DFT results

Within DFT-HSE06, a Se-on-Zn antisite (Se_Zn) in Zn4Se3S (space group #215) (remark: further charges may be stable) is found to have an ε(2+/1+) − Ev of 0.24 eV, an Ec − ε(2+/1+) of 2.34 eV, an ε(1+/0) − Ev of 0.55 eV, an Ec − ε(1+/0) of 2.04 eV, an ε(0/2−) − Ev of 1.98 eV and an Ec − ε(0/2−) of 0.60 eV.

SnS2 (space group #166) was studied in r2SCAN+rVV10, where its energy cost of exfoliation per unit area (ΔE_exf) equals 15.8 meV/Å^2, its E_exf per atom equals 61 meV per atom and its exfoliation energy relative to a lower-energy bulk stacking equals 16.0 meV/Å^2.

Within DFT-HSE06, C18H12F4MnN2O6 (space group #2) is found to have a theoretical 1L band gap of 2.39 eV.

N on the O site (N_O) in K2ZrGe2O7 (space group #15) (reduced coordinates (0, 0.14, 0.25), position 4e) was studied in DFT-HSE06 (remark: further charges may be stable), where its ε(3+/0) − Ev equals 1.67 eV, its Ec − ε(3+/0) equals 4.27 eV, its ε(0/1−) − Ev equals 2.36 eV and its Ec − ε(0/1−) equals 3.58 eV.

Ti on the Ta site (Ti_Ta) in Sr4Ta2O9 (space group #176) was studied in r2SCAN with HSE06 band edges, where its zero-phonon transition energy for electron capture by the q = 0 defect equals 4.70 eV, its dFC (electron capture, initial charge state 0) equals 1.61 eV, its mean phonon energy Eph for capture of an electron by the 0 charge state equals 49 meV, its classical electron capture barrier for charge state 0 equals 1.48 eV, its luminescence band maximum for radiative capture of an electron by the defect with charge 0 equals 3.09 eV and its full width at half maximum of the emission band at 300 K for electron capture at charge 0 equals 0.77 eV.

The Ti–O complex (Ti_Hf–O_i) in o-HfO2 (space group #29) was studied in DFT-HSE06, where its E_bind (EF = Ev + Eg/2, energy released on pairing) equals 0.21 eV and its E_bind (neutral pair from neutral constituents, energy released on pairing) equals 0.36 eV.

Within DFT-HSE06, La on the Ca site (La_Ca) in CaAgP (space group #189) is found to have an ε(1+/0) − Ev of 0.15 eV and an Ec − ε(1+/0) of 0.00 eV.

The Sn–Sn complex (Sn_Ge–Sn_Ge) in zincblende SiGe (space group #216) (ordered alloy structure) was studied in DFT-HSE06 (remark: Sn_Ge–Sn_Ge(0) can rearrange into a lower defect; shallow levels aren't counted), where its energetically favoured charge state throughout the gap equals 0 e.